DFT results

## GaIn3S4Te2 in Cm
r2SCAN meta-GGA results
E_f: -0.58 eV atom⁻¹

## Ba4PTe2Br in I4/mmm
DFT (PBEsol) results
bulk elastic modulus: 31 GPa